DFT results

Calculations on Sn3Cu3S8 [No. 166] with r2SCAN yield a ⟨q_Bader⟩(Cu) of 0.65 e, a ⟨q_Bader⟩(Sn) of 1.67 e and a ⟨q_Bader⟩(S) of -0.87 e.
With r²SCAN+rVV10, we obtain for C11H10F2O2 [No. 2] a ⟨q_Bader⟩(C) of 0.25 e, a ⟨q_Bader⟩(H) of 0.11 e, a ⟨q_Bader⟩(O) of -1.25 e and a ⟨q_Bader⟩(F) of -0.68 e.
Calculations on WVSe2S2 [No. 187] with r²SCAN+rVV10 yield a ⟨q_Bader⟩(V) of 1.33 e, a ⟨q_Bader⟩(W) of 1.48 e, a ⟨q_Bader⟩(Se) of -0.66 e and a ⟨q_Bader⟩(S) of -0.74 e.
Calculations on GaHgNa2F8 [No. 65] with r2SCAN yield a ⟨q_Bader⟩(Na) of 0.91 e, a ⟨q_Bader⟩(Hg) of 1.62 e, a ⟨q_Bader⟩(Ga) of 2.20 e and a ⟨q_Bader⟩(F) of -0.70 e.
Calculations on SrZn11 [I41/amd] with r2SCAN yield a ⟨q_Bader⟩(Sr) of 1.33 e and a ⟨q_Bader⟩(Zn) of -0.12 e.
Calculations on C15H14BrNO [C2] with r²SCAN+rVV10 yield a ⟨q_Bader⟩(C) of 0.09 e, a ⟨q_Bader⟩(H) of 0.09 e, a ⟨q_Bader⟩(O) of -1.21 e, a ⟨q_Bader⟩(N) of -1.27 e and a ⟨q_Bader⟩(Br) of -0.09 e.
With r²SCAN+U, we obtain for FeMn2CaSr3O10 [No. 107] a ⟨q_Bader⟩(Sr) of 1.60 e, a ⟨q_Bader⟩(Ca) of 1.64 e, a ⟨q_Bader⟩(Mn) of 2.00 e, a ⟨q_Bader⟩(Fe) of 1.98 e and a ⟨q_Bader⟩(O) of -1.24 e.
Calculations on TlNaI2 [No. 166] with r²SCAN+rVV10 yield a ⟨q_Bader⟩(Na) of 0.87 e, a ⟨q_Bader⟩(Tl) of 0.59 e and a ⟨q_Bader⟩(I) of -0.73 e.